Calculated properties

At the PBE level, KSbO₂S (P4mm) (remark: doubtful) shows an electronic DOS in a window of about ±0.2 eV centered on the Fermi energy of 0.299 states/eV per atom.
According to optB86b-vdW, a sheet of Mo₂SeTe₃ (under an in-plane biaxial strain of +0.75%) has an electronic DOS in a window of about ±0.2 eV centered on the Fermi energy of 0.323 states/eV per atom.
According to PBE+D3, sulphotsumoite (Bi₃Te₂S) ((0001) biaxial strain, ε = -2.4%) has a volume of 31.7 A^3/atom.
At the PBE+D3(BJ) level, AlBN₂ (P3̄m1) (under 6 GPa pressure) shows an electron effective mass m* of 0.52 m₀.